L10 AuCu in P4/mmm was studied in optB88-vdW, where its N(E) within ~0.4 eV of E_F equals 0.292 states/eV per atom. Y4AuAl3 in P4/mmm, no. 123 was studied in rev-vdW-DF2, where its computed VBM–CBM gap equals 0.00 eV.